Calculated properties

At the r2SCAN level, Y5Ru3Ga2 (I2_13) (remark: metallic, and in good metals electrons carry most of the heat) shows a bulk/shear modulus ratio of 2.41, a longitudinal sound velocity of 4.53 km/s, a transverse acoustic velocity of 2.34 km/s, a Debye sound velocity v_D of 2.62 km/s, a T_Debye of 279 K and a minimal lattice thermal conductivity (k_min) of 0.65 W/mK.
At the r2SCAN level, TiMoAs4 (Cm) (remark: metallic, and in good metals electrons carry most of the heat) shows a bulk/shear modulus ratio of 1.34, a longitudinal sound velocity of 5.99 km/s, a transverse acoustic velocity of 3.66 km/s, a Debye sound velocity v_D of 4.04 km/s, a T_Debye of 466 K and a minimal lattice thermal conductivity (k_min) of 1.1 W/mK.
According to r2SCAN, Sc4GaTe3 (P2/c) (remark: metallic, and in good metals electrons carry most of the heat) has a bulk/shear modulus ratio of 1.65, a longitudinal sound velocity of 4.68 km/s, a transverse acoustic velocity of 2.71 km/s, a Debye sound velocity v_D of 3.01 km/s, a T_Debye of 307 K and a minimal lattice thermal conductivity (k_min) of 0.66 W/mK.
According to r2SCAN, La5CuZn4 (P4/mmm) (remark: metallic, and in good metals electrons carry most of the heat) has a bulk/shear modulus ratio of 2.03, a longitudinal sound velocity of 3.59 km/s, a transverse acoustic velocity of 1.96 km/s, a Debye sound velocity v_D of 2.18 km/s, a T_Debye of 219 K and a minimal lattice thermal conductivity (k_min) of 0.48 W/mK.
According to r2SCAN, BaCuF6 (P-1) has a bulk/shear modulus ratio of 2.20, a longitudinal sound velocity of 3.90 km/s, a transverse acoustic velocity of 2.08 km/s, a Debye sound velocity v_D of 2.32 km/s, a T_Debye of 291 K and a minimal lattice thermal conductivity (k_min) of 0.79 W/mK.
According to r2SCAN, Mn2Cu3Au4 (C2/m) (remark: metallic, and in good metals electrons carry most of the heat) has a bulk/shear modulus ratio of 3.37, a longitudinal sound velocity of 3.83 km/s, a transverse acoustic velocity of 1.77 km/s, a Debye sound velocity v_D of 1.99 km/s, a T_Debye of 240 K and a minimal lattice thermal conductivity (k_min) of 0.67 W/mK.
According to r2SCAN, VFe6Al5 (C2/m) (remark: metallic, and in good metals electrons carry most of the heat) has a bulk/shear modulus ratio of 1.09, a longitudinal sound velocity of 6.43 km/s, a transverse acoustic velocity of 4.14 km/s, a Debye sound velocity v_D of 4.54 km/s, a T_Debye of 588 K and a minimal lattice thermal conductivity (k_min) of 1.5 W/mK.
At the r2SCAN level, PtGaCrO6 (P4_2nm) (remark: metallic, and in good metals electrons carry most of the heat) shows a bulk/shear modulus ratio of 2.34, a longitudinal sound velocity of 7.07 km/s, a transverse acoustic velocity of 3.69 km/s, a Debye sound velocity v_D of 4.13 km/s, a T_Debye of 570 K and a minimal lattice thermal conductivity (k_min) of 1.7 W/mK.